When LuScCl6 [R3] is calculated with PBE+D3(BJ), the calculated bandgap is 3.9 eV.

We ran PBE on Hf3SiNb2N6 [P-3m1] and found that its density of electronic states g(E) within roughly 0.4 eV on either side of the Fermi level is 0.335 states/eV per atom.

When RuIrO4 [P-42_1m] is calculated with MACE-MPA-0 (machine-learned potential), the volume is 11 Å³/atom.

When BaMnZn2 [P4/mmm] (spins alternating (110) planes) is calculated with PBE, the mass per unit volume is 6.013 g cm⁻³ and the average nearest-neighbor distance ⟨dNN⟩ is 2.848 Å.

When CuNbO3 [R-3c] is calculated with PBE, the calculated bandgap is 0.4 eV. When CuNbO3 (C2/m) is measured, the band gap is 2.0 eV (approximate value).

We ran LDA on Fe2RhCo [Cmmm] (remark: doubtful: it includes the strain energy of another functional's geometry) and found that its E_form is 0.1 eV/atom.

We ran SevenNet-l3i5 (machine-learned potential) on Ca3TiCAs2 [P-6m2] (remark: not the ground state) and found that its G_VRH is 13.77 GPa, its VRH-averaged elastic modulus E is 38.58 GPa, its C11 is 76.04 GPa, its C12 is 67.87 GPa, its C13 is 45.20 GPa and its C33 is 115.2 GPa.

We ran rSCAN on Au2In [P6_3/mmc] (at a pressure of 2.5 GPa) and found that its density of electronic states g(E) within roughly 0.2 eV on either side of the Fermi level is 0.254 states/eV per atom.

When GeSi2O6 [C222] (at a pressure of 2 GPa) is calculated with PBEsol, the lattice constant a is 5.117 Å, the b-axis lattice constant is 8.969 Å, the unit-cell edge length c is 5.651 Å, the mass per unit volume is 2.878 g cm⁻³, the average nearest-neighbor distance ⟨dNN⟩ is 1.625 Å and the Ge-site bond length averaged over the 4 nearest neighbours is 1.725 Å.

We ran PBE on cubic calcium ruthenium trioxide [Pm-3m] and found that its density of electronic states g(E) within roughly 0.2 eV on either side of the Fermi level is 0.396 states/eV per atom and its spin polarisation of the electronic states near the Fermi level is -10.48 %.

When ordered Ga2P0.5Sb0.5Bi [I-42m] (uniaxial strain ε = +4.5% along [001]) is calculated with PBE, the ΔE vs. the undeformed cell is 9.270 meV atom⁻¹ and the uniaxial stress (tension positive) is 2.322 GPa.

When ordered Sn0.25Si0.25Ge0.5 [R-3m] is calculated with MACE-MPA-0 (machine-learned potential), the volume is 25 Å³/atom.

We ran PBEsol on BN [P63/mmc] and found that its me* is 0.55 mₑ.

When ordered Hf1.5Zr1.5N2O3 [Cm] (strained +0.75% in shear between [001] and [100]) is calculated with r²SCAN, the ΔE vs. the undeformed cell is 0.214 meV atom⁻¹ and the shear component of the stress tensor is 0.660 GPa.

We ran PBEsol on Heusler Ni2VSn [Fm-3m] and found that its mean magnitude of the group velocity on the Fermi surface is 2.262 10⁵ m/s.

When TiSn2S2Se4 [P3m1] is calculated with LDA (remark: doubtful: it includes the strain energy of another functional's geometry), the E_form is -0.7 eV/atom.